Q: What does optB88-vdW give for a neutral vacancy on the germanium sublattice (VGe) (site 1 of 2) in tetragonal ScGe2NbO8 in I-4 (24 atoms per supercell)?
A: The net μ_spin per cell is 4 μB and the largest atomic spin magnetic moment is 0.683 μB.

Task: estimate the DFT-HSE06 result for a neutral vacancy on the germanium sublattice (VGe) in rhombohedral SiGe in R-3m (52 atoms per supercell).
Answer: net μ_spin per cell 0.003 μB and largest atomic spin magnetic moment 0.001 μB

Q: What does DFT-PBEsol give for a neutral vacancy on the scandium sublattice (VSc) (site 2 of 3) in monoclinic Sc3In3AlN7 in Cm (28 atoms per supercell) (remark: doubtful)?
A: The net μ_spin per cell is 0.974 μB.

Q: What does DFT-PBEsol give for a silver-on-magnesium substitution (AgMg) in hexagonal KMgAs in P63mc (site fraction 1/8) (remark: doubtful: the moment doesn't fit the electron count, so bands are partly filled on this k-mesh)?
A: The net μ_spin per cell is 0.556 μB and the largest atomic spin magnetic moment is 0.068 μB.

Task: estimate the DFT (LDA) result for a nitrogen-on-sulfur substitution (NS) in rock-salt strontium sulfide (site fraction 1/27).
Answer: net μ_spin per cell 1 μB and largest atomic spin magnetic moment 0.750 μB

Task: estimate the DFT-PBEsol result for a neutral native phosphorus interstitial (P_i) in rhombohedral Al5PAs4 in R3m (30 atoms per supercell) (remark: doubtful).
Answer: net μ_spin per cell 0.228 μB and largest atomic spin magnetic moment 0.031 μB

Task: estimate the LAK result for a neutral antimony-on-indium antisite (SbIn) in zinc-blende indium antimonide in F-43m (32 atoms per supercell).
Answer: net μ_spin per cell 0.069 μB and largest atomic spin magnetic moment 0.008 μB

Task: estimate the DFT-PBE result for a phosphorus-on-oxygen substitution (PO) in rutile titanium dioxide in P42/mnm (site fraction 1/16).
Answer: net μ_spin per cell 1 μB and largest atomic spin magnetic moment 0.384 μB

Q: What does DFT-r2SCAN give for a selenium-on-fluorine substitution (SeF) (next to 2 Cs and 4 Rb) in orthorhombic Cs2RbF3 in Fmmm (biaxially strained by -1.2% in the (110) plane ({100} in cubic notation), substituted fraction 1/15)?
A: The net μ_spin per cell is 1 μB and the largest atomic spin magnetic moment is 0.722 μB.

Task: estimate the DFT-PBEsol result for a nitrogen-on-sulfur substitution (NS) in rhombohedral Li4SSe in R-3m (site fraction 1/4).
Answer: net μ_spin per cell 0.941 μB and largest atomic spin magnetic moment 0.513 μB

Task: estimate the DFT-HSE06 result for a neutral S vacancy (site 3 of 4) in VW2NbS8 in Pmm2 (24-atom cell) (remark: doubtful).
Answer: net μ_spin per cell 3.833 μB

Task: estimate the DFT-r2SCAN result for a neutral vacancy on the sodium sublattice (VNa) in rhombohedral NaLaOSe in R3m (28 atoms per supercell) (remark: doubtful: the moment doesn't fit the electron count, so bands are partly filled on this k-mesh).
Answer: net μ_spin per cell 0.769 μB and largest atomic spin magnetic moment 0.114 μB

Q: What does rSCAN give for a neutral native nitrogen interstitial (N_i) in chalcopyrite magnesium silicon nitride (32 atoms per supercell)?
A: The net μ_spin per cell is 1 μB and the largest atomic spin magnetic moment is 0.463 μB.

Task: estimate the DFT-PBE result for a fluorine-on-oxygen substitution (FO) (site 2 of 4) in monoclinic Ag2PdP2O7 in C2/c (site fraction 1/14) (remark: doubtful).
Answer: net μ_spin per cell 1 μB and largest atomic spin magnetic moment 0.337 μB

Task: estimate the DFT-PBEsol result for an aluminum-on-silicon substitution (AlSi) in cubic TiSiO4 (titanium orthosilicate) in F-43m (25% Al doping).
Answer: net μ_spin per cell 0.929 μB and largest atomic spin magnetic moment 0.056 μB

Q: What does DFT-r2SCAN give for an antimony-on-selenium substitution (SbSe) (site 1 of 3) in trigonal Zn6S2Se3Te in P3m1 (site fraction 1/9) (remark: doubtful: the moment doesn't fit the electron count, so bands are partly filled on this k-mesh)?
A: The net μ_spin per cell is 0.501 μB and the largest atomic spin magnetic moment is 0.113 μB.

Task: estimate the DFT (LDA) result for a neutral Al vacancy in ScAlN2 in R3m (28-atom cell).
Answer: net μ_spin per cell 3 μB and largest atomic spin magnetic moment 0.715 μB

Q: What does SCAN give for a bismuth-on-magnesium substitution (BiMg) (site 2 of 2) in monoclinic Mg4ZrSnO8 in P2/m (25% Bi doping) (remark: doubtful)?
A: The net μ_spin per cell is 0.224 μB and the largest atomic spin magnetic moment is 0.157 μB.

Task: estimate the DFT (LDA) result for a neutral molybdenum-on-sulfur antisite (MoS) in trigonal Mo2SSe2Te in P3m1 (24 atoms per supercell).
Answer: net μ_spin per cell 2 μB and largest atomic spin magnetic moment 1.288 μB

Task: estimate the DFT-PBE result for a neutral vacancy on the aluminum sublattice (VAl) (6-fold site) in θ-alumina (30 atoms per supercell).
Answer: net μ_spin per cell 3 μB and largest atomic spin magnetic moment 0.418 μB

Q: What does WC give for a substitutional Zn impurity at the B site in w-boron nitride in P6₃mc (1 in 24) (remark: doubtful)?
A: The net μ_spin per cell is 0.333 μB and the largest atomic spin magnetic moment is 0.029 μB.

Task: estimate the DFT-PBE result for a gallium-on-carbon substitution (GaC) in orthorhombic LiC in Immm (site fraction 1/16).
Answer: net μ_spin per cell 1 μB and largest atomic spin magnetic moment 0.266 μB

Task: estimate the DFT-PBEsol result for a neutral vacancy on the magnesium sublattice (VMg) in trigonal MgCdHgSe3 in P3m1 (24 atoms per supercell) (remark: doubtful: the moment doesn't fit the electron count, so bands are partly filled on this k-mesh).
Answer: net μ_spin per cell 0.754 μB and largest atomic spin magnetic moment 0.072 μB

Task: estimate the DFT (LDA) result for a neutral vacancy on the germanium sublattice (VGe) (6-fold site) in monoclinic SnGeSiN4 in Cm (28 atoms per supercell) (remark: doubtful: the moment doesn't fit the electron count, so bands are partly filled on this k-mesh).
Answer: net μ_spin per cell 3.816 μB and largest atomic spin magnetic moment 0.210 μB

Task: estimate the PBE+D3(BJ) result for Fe substituting for Ga (site 3 of 4) in Ga4Se3S in P3m1 (under -2.4% of biaxial strain in the (0001) plane, 1 in 16) (remark: doubtful: the moment doesn't fit the electron count, so bands are partly filled on this k-mesh).
Answer: net μ_spin per cell 4.773 μB and largest atomic spin magnetic moment 3.247 μB

Task: estimate the DFT-PBEsol result for an antimony-on-sulfur substitution (SbS) (site 2 of 3) in triclinic K3Na3B2S6 in P-1 (site fraction 1/12).
Answer: net μ_spin per cell 1 μB and largest atomic spin magnetic moment 0.287 μB

Q: What does DFT-r2SCAN give for a gallium-on-carbon substitution (GaC) (site 2 of 2) in monoclinic GeC3O8 in C2 (site fraction 1/6)?
A: The net μ_spin per cell is 1 μB and the largest atomic spin magnetic moment is 0.169 μB.

Q: What does DFT-PBE give for a neutral antimony-on-tellurium antisite (SbTe) (site 2 of 2) in a sheet of Sb3GaSe4Te2 (20 atoms per supercell) (remark: doubtful: the moment doesn't fit the electron count, so bands are partly filled on this k-mesh)?
A: The net μ_spin per cell is 0.556 μB and the largest atomic spin magnetic moment is 0.097 μB.

Task: estimate the DFT-PBEsol result for a lanthanum-on-strontium substitution (LaSr) in tetragonal SrZnNF in P4/nmm (25% La doping) (remark: doubtful).
Answer: net μ_spin per cell 0.199 μB and largest atomic spin magnetic moment 0.062 μB

Q: What does DFT-PBEsol give for a neutral Zn vacancy in MgZnO2 in P3m1 (36-atom cell)?
A: The net μ_spin per cell is 2 μB and the largest atomic spin magnetic moment is 0.240 μB.

Q: What does DFT-PBE give for a neutral Te-on-Bi antisite in a sheet of SnBiSbTe4 (28-atom cell) (remark: doubtful: the moment doesn't fit the electron count, so bands are partly filled on this k-mesh)?
A: The net μ_spin per cell is 0.556 μB and the largest atomic spin magnetic moment is 0.115 μB.

Q: What does rev-vdW-DF2 give for a hafnium-on-scandium substitution (HfSc) in trigonal Sc2Ge2Te5 in P-3m1 (site fraction 1/8) (remark: doubtful)?
A: The net μ_spin per cell is 0.369 μB and the largest atomic spin magnetic moment is 0.079 μB.